Task: estimate the DFT-PBEsol result for Ba3SrZr2O8 (Amm2, No. 38).
Answer: E_f -3.22 eV per atom

Task: estimate the DFT-PBE result for VWO5 (Pmn2_1, No. 31).
Answer: electronic density of states near the Fermi level (within about 0.4 eV) 0.173 states/eV per atom and spin polarisation of the electronic states near the Fermi level 55.28 %